Computed values

crystal & case & theory & remark & result \\
\hline
C$_{2}$H$_{6}$ on the Al-terminated (110) surface of D0₂₃ ZrAl$_{3}$ & - & rev-vdW-DF2 & this method missed its lab check & adsorption energy E$_{ads}$ (negative = bound) -0.21 eV; formation energy referenced to gas-phase CH$_{4}$ and H$_{2}$ 0.50 eV \\
N$_{2}$H$_{4}$ on the (100) surface of iridium & - & rev-vdW-DF2 & this method missed its lab check & adsorption energy E$_{ads}$ (negative = bound) -1.96 eV; formation energy referenced to gas-phase NH$_{3}$ and H$_{2}$ -0.07 eV \\
TiF4 adsorbed on Si-terminated C54-TiSi2(111) precovered with 8.8 CH3 per nm² & 1.36 nm² cell & r2SCAN+rVV10//rev-vdW-DF2 & the same calculation in rev-vdW-DF2 missed its lab check on clean surfaces; the surface itself rearranges; may include a further rebuilding of the surface & adsorption energy E$_{ads}$ (negative = bound) -0.35 eV; ΔE$_{ads}$ relative to the clean surface (positive = weaker adsorption) -0.06 eV \\
CuCl on Al-terminated θ-CuAl$_{2}$(001) with 5.5 preadsorbed Cu atoms per nm² & cell cross-section 1.46 nm^2 & rev-vdW-DF2 & this method missed its lab check on clean surfaces; an adsorbed state may be short-lived; the layer has a lower arrangement that the search missed & adsorption energy E$_{ads}$ (negative = bound) -3.65 eV \\
HCHO on the (0001) surface of ruthenium precovered with 5.9 chlorine atoms per nm² & cell cross-section 1.02 nm^2 & r2SCAN+rVV10//rev-vdW-DF2 & the same calculation in rev-vdW-DF2 missed its lab check on clean surfaces & adsorption energy E$_{ads}$ (negative = bound) -0.99 eV; ΔE$_{ads}$ relative to the clean surface (positive = weaker adsorption) 0.61 eV \\
C$_{2}$H$_{6}$ adsorbed at the bare (001) face of monoclinic HfO$_{2}$ & 0.95 intact molecules per nm² & ωB97M-V//r2SCAN+rVV10 & the surface is metastable, as it has a lower form & adsorption energy (negative if bound) -0.40 eV \\
Pt(CH$_{3}$)$_{2}$(CO)$_{2}$ adsorbed on Si-terminated PtSi(011) (axes b < a < c) with 17.7 Pt per nm² adsorbed beforehand & cell cross-section 1.58 nm^2 & r2SCAN+rVV10//rev-vdW-DF2 & the same calculation in rev-vdW-DF2 missed its lab check on clean surfaces; an adsorbed state may be short-lived; it may split as it lands & adsorption energy E$_{ads}$ (negative = bound) -2.76 eV \\
EtSH adsorbed on GaN(10-10), with one F on each top Ga and one H on each top N & 1.01 intact molecules per nm² & rev-vdW-DF2//r2SCAN+rVV10 & not checked against measurements & adsorption energy (negative if bound) -0.63 eV \\